First-principles data

When Ba<sub>2</sub>PbWO<sub>6</sub> (C2/m) is calculated with DFT-PBEsol, the mean distance from the Pb site to its 6 nearest neighbours is 2.477 Å.
When Zn4PbGeO8 (C2/m) is calculated with DFT-HSE06, the mean distance from the Pb site to its 6 nearest neighbours is 2.146 Å.
When Sc<sub>4</sub>PbAsTe<sub>2</sub> (P2/m) is calculated with DFT-r2SCAN, the mean distance from the Pb site to its 6 nearest neighbours is 2.870 Å.
We ran DFT-r2SCAN on SnPb<sub>5</sub>SeTe<sub>5</sub> (Pm) and found that its mean distance from the Pb site to its 6 nearest neighbours is 3.244 Å.
When AuPb (P2<sub>1</sub>/m) is calculated with DFT-PBEsol, the mean distance from the Pb site to its 6 nearest neighbours is 3.021 Å.
When SnPb<sub>5</sub>S<sub>6</sub> (P2/m) is calculated with DFT-r2SCAN, the mean distance from the Pb site to its 6 nearest neighbours is 2.982 Å.
When PbTiP2O8 (C2/m) is calculated with DFT-r2SCAN, the mean distance from the Pb site to its 6 nearest neighbours is 2.651 Å.
We ran DFT-HSE06 on Sr<sub>2</sub>Pb<sub>3</sub>O<sub>8</sub> (C2/m) and found that its mean distance from the Pb site to its 6 nearest neighbours is 2.186 Å.
We ran DFT-HSE06 on PbZrP<sub>2</sub>O<sub>8</sub> (C2/m) and found that its mean distance from the Pb site to its 6 nearest neighbours is 2.674 Å.